Computed values

Within HSE06-D3(BJ)//r2SCAN+rVV10 with a ωB97M-V cluster correction, the reaction O-Y(C5H5)2* + H2O → O-Y(C5H5)(OH)* + CpH (co-reactant's ligand exchange; following O-H* + YCp3 → O-Y(C5H5)2* + CpH; the grafted Y is bonded to one O and one OH of the surface) on α-cristobalite SiO2(101) with 4.9 single silanols per nm² (1.63 nm² cell) (remark: not checked against measurements) is found to have an energy of reaction ΔE_r (reactants and products both separated) of 0.84 eV, a relative energy of the adsorbed product state before desorption (separated reactants = 0) of -0.23 eV and a ΔE for desorption of the volatile product of 1.07 eV. Within r2SCAN+rVV10//rev-vdW-DF2, the reaction CH2C(O)O* → CHC(O)O* + H* on Rh(100) (remark: not checked against measurements) is found to have a reaction energy for separately adsorbed reactants and products of 0.21 eV. CH3OH* → CH2OH* + H* on Ru(0001) at a MeCp precoverage of 1.9 nm⁻² (surface cell area 1.59 nm²) was studied in rev-vdW-DF2 (remark: not checked against measurements), where its reaction energy for separately adsorbed reactants and products equals -0.38 eV. the reaction SiHF2* → SiHF* + F* on Ir(100) was studied in optB88-vdW//rev-vdW-DF2 (remark: not checked against measurements), where its reaction energy for separately adsorbed reactants and products equals 0.72 eV.